Computed values

At the PET-OMAD-S (machine-learned potential) level, Zn2SeS (P4/mmm, no. 123) (superlattice with 3/3 periodicity) shows a mean atomic volume of 17.1 Å³/atom. According to EAM (force field), Ti2Cu5Ni5 (Pmma, no. 51) (superlattice with 2/2 periodicity) has a mean atomic volume of 12.2 Å³/atom. At the PBEsol level, Hf2Fe3As2 (R3m) shows a mean atomic volume of 14.1 Å³/atom. According to PET-MAD-S 1.6 (machine-learned potential), LaCdSi (I4_1md, no. 109) has a mean atomic volume of 25.2 Å³/atom.